DFT results

According to r2SCAN meta-GGA, Al4P3As (space group Amm2) has a me* of 0.31 m₀.
At the r2SCAN meta-GGA level, Sn2BiNaO6 (space group P4mm) shows a me* of 0.30 m₀.
At the DFT-LDA level, SnGe2O6 (space group C222) shows a me* of 0.39 m₀.
At the PBE+D3(BJ) level, ZrS2 (space group P-3m1) shows a me* of 0.58 m₀.
According to DFT (PBEsol), Zn3MgO4 (space group Amm2) (-3.6% biaxial strain in the (010) plane) has a me* of 0.22 m₀.
As measured, unstrained Si (phase not stated) has an electron mass of 0.19 m_e (smallest effective mass). According to GFN1-xTB (tight binding), hexagonal diamond Si (space group P63/mmc) (+0.8% uniaxial strain along [0001]) (remark: doubtful) has a me* of 0.55 m₀.
At the DFT (PBE) level, Al2O3 (space group R3m) (-3% biaxial strain in the (0001) plane) shows a me* of 0.38 m₀.
At the rSCAN level, Al2LuLaO6 (space group R32) (+2.4% biaxial strain in the (0001) plane, other dimensions held) shows a me* of 1.79 m₀.
At the DFT (PBE) level, Al3ScO6 (space group Cm) (remark: doubtful) shows a me* of 1.26 m₀.
According to DFT (PBE), Y4Sc2InBN8 (space group Pm) has a me* of 0.41 m₀.
According to DFT (PBEsol), Ge3Si3N8 (space group P3) (+3% biaxial strain in the (11-20) plane) has a me* of 0.36 m₀.
According to non-SCC DFTB+LJ (tight binding), BN (space group P63/mmc) (+1.2% biaxial strain in the (0001) plane) has a me* of 0.63 m₀.
At the GLLB-SC level, CuLiO (space group I4/mmm) (+3.38% shear strain between [110] and [001]) shows a me* of 0.77 m₀.
In experiments on unstrained InP (F-43m), the electron mass is 0.078 m_e (Γ valley). At the PBE+D3(BJ) level, zinc-blende InP (space group F-43m) (-1% uniaxial strain along [111]) shows a me* of 0.05 m₀.
According to DFT (PBEsol), Al2Lu5LaO12 (space group Cm) has a me* of 0.39 m₀.
At the DFT (PBEsol) level, AlB2N2P (space group Cm) (on the lattice of GaB2N2P) shows a me* of 0.66 m₀.
At the DFT (PBEsol) level, an isolated sheet of SnGePCl (remark: doubtful: the k-points may have missed a band edge, or a crossing of bands) shows a me* of 0.49 m₀.
In the lab, unstrained WO3 (P21/c) shows an electron mass of 0.9 m_e (298 K, approximate value). At the DFT (PBEsol) level, ReO3-type WO3 (-0.75% biaxial strain in the (110) plane) (remark: doubtful) shows a me* of 0.23 m₀.
When ZnSe (zincblende, F-43m) is measured, the electron mass is 0.17 m_e (300 K, density-of-states). According to DFT (PBE), 6H-ZnSe (space group P63mc) has a me* of 0.09 m₀.
According to GLLB-SC, Ba3AsPO8 (space group R3m) (+3% uniaxial strain along [0001]) has a me* of 0.57 m₀.
At the AM05 level, Ca3AsCl3 (space group Pm-3m) shows a me* of 0.42 m₀.
In the lab, unstrained AlAs (F-43m) shows an electron mass of 0.35 m_e (density-of-states, approximate). According to SCAN, cubic AlAs (+2.4% uniaxial strain along [001]) has a me* of 0.32 m₀.
At the DFT (PBEsol) level, ZnCdTe2 (space group P-4m2) (+1.6% uniaxial strain along [001], other dimensions held) shows a me* of 0.07 m₀.
At the DFT (PBEsol) level, BeCd2HgTe4 (space group Pmm2) shows a me* of 0.07 m₀.